Simulation summary

Al4PBiSb2 (P-4m2); HSE06; elastic constant C13: 43.60 GPa; elastic constant C33: 89.97 GPa; elastic constant C44: 42.21 GPa; Poisson's ratio from the Hill-averaged bulk and shear moduli: 0.260; polycrystalline P-wave velocity: 4.854 km/s; polycrystalline transverse sound velocity: 2.763 km/s
AcSBr (P4/nmm, no. 129); HSE06; elastic constant C13: 25.35 GPa; elastic constant C33: 86.06 GPa; elastic constant C44: 10.03 GPa; Poisson's ratio from the Hill-averaged bulk and shear moduli: 0.343; polycrystalline P-wave velocity: 3.473 km/s; polycrystalline transverse sound velocity: 1.697 km/s
W2RuPt (P4/mmm); r2SCAN; elastic constant C13: 220.9 GPa; elastic constant C33: 543.9 GPa; elastic constant C44: 216.2 GPa; Poisson's ratio from the Hill-averaged bulk and shear moduli: 0.271; polycrystalline P-wave velocity: 5.548 km/s; polycrystalline transverse sound velocity: 3.108 km/s
Al4P2AsSb (I-42m); PBEsol; elastic constant C13: 55.22 GPa; elastic constant C33: 107.4 GPa; elastic constant C44: 50.01 GPa; Poisson's ratio from the Hill-averaged bulk and shear moduli: 0.274; empirically estimated Vickers hardness: 5.882 GPa; polycrystalline P-wave velocity: 6.145 km/s
Rb4GaI5 (I4, no. 79); PBEsol; elastic constant C13: 3.30 GPa; elastic constant C33: 24.61 GPa; elastic constant C44: 2.66 GPa; Poisson's ratio from the Hill-averaged bulk and shear moduli: 0.298; polycrystalline P-wave velocity: 2.205 km/s; polycrystalline transverse sound velocity: 1.183 km/s
LaYAgZn (P4mm, no. 99); PBEsol; elastic constant C13: 54.58 GPa; elastic constant C33: 77.97 GPa; elastic constant C44: 32.82 GPa; isotropically averaged Drude plasma energy: 3.541 eV; ħω_p,ab: 3.592 eV; c-axis Drude plasma frequency: 3.437 eV
Cs2AuI (R3m, no. 160); PBEsol; elastic constant C13: 7.82 GPa; elastic constant C33: 16.25 GPa; elastic constant C44: 7.57 GPa; Poisson's ratio from the Hill-averaged bulk and shear moduli: 0.318; polycrystalline P-wave velocity: 1.773 km/s; polycrystalline transverse sound velocity: 0.917 km/s
BaAuCuZn (R3m, no. 160); PBEsol; elastic constant C13: 26.35 GPa; elastic constant C33: 78.94 GPa; elastic constant C44: 12.31 GPa; isotropically averaged Drude plasma energy: 5.162 eV; ħω_p,ab: 5.823 eV; c-axis Drude plasma frequency: 3.484 eV